Simulation summary

compound  space group  system  method  remark  result
C₆HF₅O  Cc  [100] axis strained uniaxially by -2%  r2SCAN+D3(BJ)  -  elastic strain energy 0.205 meV per atom; uniaxial normal stress (compression negative) -0.266 GPa
Cd₂Te₇Zn₅  R3m  biaxially strained by +1% in the (0001) plane  r2SCAN  -  elastic strain energy 1.538 meV per atom; average in-plane normal stress (+ tensile, − compressive) 0.875 GPa
Ir3Co4  R3m  +2% uniaxial strain along [1-100]  PET-OMat-S (machine-learned potential)  -  elastic strain energy 5.885 meV per atom; uniaxial normal stress (compression negative) 7.218 GPa
Cu₄O₃  I4₁/amd  [100] axis strained uniaxially by -0.75%  MACE-MPA-0 (machine-learned potential)  -  elastic strain energy 0.188 meV per atom; uniaxial normal stress (compression negative) -0.650 GPa
Mn₂Pb₃Sn  Fmm2  under biaxial strain of +2.4% in the (001) plane, other dimensions fixed  PBEsol  doubtful  elastic strain energy 9.583 meV per atom
CdO₆Sn₅  -  2D form, biaxial in-plane strain ε = +1.6%  PBEsol  -  elastic strain energy 2.754 meV per atom; mean in-plane 2D stress (positive = tensile) 0.875 N/m
Hg₄Mg₂SSe₅  P3m1  biaxially strained by -1% in the (0001) plane  PBEsol  -  elastic strain energy 1.441 meV per atom; average in-plane normal stress (+ tensile, − compressive) -0.823 GPa
Ge₂LaTa₂  I4/mmm  biaxially strained by +0.75% in the (100) plane  PET-OMAD-S (machine-learned potential)  -  elastic strain energy 0.585 meV per atom; average in-plane normal stress (+ tensile, − compressive) 0.988 GPa
PTa  I4₁md  [001] axis strained uniaxially by +1%  PET-OMAD-S+D3(BJ) (machine-learned potential)  -  elastic strain energy 0.938 meV per atom; uniaxial normal stress (compression negative) 2.007 GPa
GeO₈Pb₅  P-1  biaxially strained by +1% in the (001) plane  r2SCAN+rVV10  -  elastic strain energy 1.283 meV per atom; average in-plane normal stress (+ tensile, − compressive) 1.460 GPa
N₄Nb₂TaV  Pmm2  biaxially strained by +2% in the (001) plane  r2SCAN  -  elastic strain energy 18.72 meV per atom; average in-plane normal stress (+ tensile, − compressive) 14.43 GPa
Al₄IrRh₃  P4/mmm  biaxially strained by -1% in the (110) plane  CHGNet 0.3.0 (machine-learned potential)  -  elastic strain energy 2.084 meV per atom; average in-plane normal stress (+ tensile, − compressive) -2.499 GPa
Ni₃Sn₄  C2/m  [100] axis strained uniaxially by -2.4%  PBEsol  -  elastic strain energy 5.106 meV per atom; uniaxial normal stress (compression negative) -3.820 GPa
BiCaCoLa₂  Imma  under biaxial strain of +1% in the (001) plane, other dimensions fixed  SevenNet-l3i5 (machine-learned potential)  -  elastic strain energy 1.743 meV per atom; average in-plane normal stress (+ tensile, − compressive) 0.870 GPa
L12 Ni₃Sn  Pm-3m  [001] axis strained uniaxially by -1.2%  PET-OMat-S (machine-learned potential)  -  elastic strain energy 0.828 meV per atom; uniaxial normal stress (compression negative) -1.703 GPa
S₄SeSn₈Te₃  C2/m  [001] axis strained uniaxially by -1%  MACE-MPA-0 (machine-learned potential)  -  elastic strain energy 0.307 meV per atom; uniaxial normal stress (compression negative) -0.343 GPa
AlGa₄InN₆  R3  under biaxial strain of +2% in the (11-20) plane, other dimensions fixed  r2SCAN  -  elastic strain energy 12.30 meV per atom; average in-plane normal stress (+ tensile, − compressive) 8.203 GPa
Sr2RhCoSi2  P-4m2  +1.2% biaxial strain in the (001) plane  PBEsol  doubtful  elastic strain energy 2.592 meV per atom
Fe₆Ga₂N  P4/mmm  biaxially strained by +2.4% in the (001) plane  SevenNet-l3i5 (machine-learned potential)  -  elastic strain energy 6.901 meV per atom; average in-plane normal stress (+ tensile, − compressive) 3.820 GPa
In₄IrSc₅  P4/mmm  biaxially strained by -0.5% in the (001) plane  MACE-MPA-0 (machine-learned potential)  -  elastic strain energy 0.218 meV per atom; average in-plane normal stress (+ tensile, − compressive) -0.342 GPa
TlSe-type GaInSe₂  -  [110] axis strained uniaxially by +2.4%  PET-OMAD-S (machine-learned potential)  -  elastic strain energy 1.373 meV per atom; uniaxial normal stress (compression negative) 0.718 GPa
hexagonal LiO  P6₃/mmc  [1-100] axis strained uniaxially by -0.75%  MACE-MPA-0 (machine-learned potential)  -  elastic strain energy 0.213 meV per atom; uniaxial normal stress (compression negative) -1.051 GPa
Sc4IrNi2Zn  R-3m  -1.5% uniaxial strain along [1-100], other dimensions held  MACE-MPA-0 (machine-learned potential)  -  elastic strain energy 2.093 meV per atom; uniaxial normal stress (compression negative) -2.695 GPa
Ag₅Al₄  Immm  under biaxial strain of +2.4% in the (010) plane, other dimensions fixed  PET-OMAD-S (machine-learned potential)  -  elastic strain energy 11.47 meV per atom; average in-plane normal stress (+ tensile, − compressive) 4.558 GPa
BaRh₃Zn₂  P6/mmm  biaxially strained by -1.2% in the (0001) plane  r2SCAN+SOC  -  elastic strain energy 3.314 meV per atom; average in-plane normal stress (+ tensile, − compressive) -2.467 GPa
I₆NaTa  C2/m  biaxially strained by +2% in the (010) plane  r2SCAN+D3(BJ)  -  elastic strain energy 2.863 meV per atom; average in-plane normal stress (+ tensile, − compressive) 0.555 GPa
Cu3N  Pm-3m  +1.6% biaxial strain in the (110) plane  LDA  -  elastic strain energy 3.868 meV per atom; average in-plane normal stress (+ tensile, − compressive) 3.010 GPa
AsBa₂Ge₂P₃  C2  [001] axis strained uniaxially by +1.6%  PBEsol  -  elastic strain energy 1.481 meV per atom; uniaxial normal stress (compression negative) 1.153 GPa
USn3  P4/mmm  +4.5% biaxial strain in the (110) plane, other dimensions held  SevenNet-0 (machine-learned potential)  -  elastic strain energy 48.07 meV per atom; average in-plane normal stress (+ tensile, − compressive) 5.985 GPa
CuMo₈  I4/mmm  [110] axis strained uniaxially by +1.5%  EAM (force field)  -  elastic strain energy 3.005 meV per atom; uniaxial normal stress (compression negative) 4.185 GPa
NaAgBaFeV2O8  P3m1  +2% biaxial strain in the (0001) plane  PET-OMAD-S (machine-learned potential)  -  elastic strain energy 6.045 meV per atom; average in-plane normal stress (+ tensile, − compressive) 3.747 GPa
Ca2TiSnPN3  Pm  +2.4% biaxial strain in the (001) plane, other dimensions held  PET-OMAD-S (machine-learned potential)  -  elastic strain energy 12.93 meV per atom; average in-plane normal stress (+ tensile, − compressive) 5.530 GPa